At the rSCAN level, Nb2N (space group P4_2/mnm, tetragonal) (remark: doubtful: it includes the strain energy of another functional's geometry) shows a ΔHf of -0.99 eV per atom. Experimentally, Nb2N (phase not stated) has a formation enthalpy of -253.1 kJ/mol (298.15 K).